DFT results

formula	symmetry	functional	r2SCAN gap with the coupling [eV]
Na5SiAs3	P2_1/c	r2SCAN+SOC	1.39